At the PET-OMat-S (machine-learned potential) level, ordered Sc0.25Ga0.25Al0.5N [P2/m, monoclinic] shows a ΔH_mix relative to ScAlN2 (R-3m) and GaAlN2 (R-3m) of 12.71 meV atom⁻¹.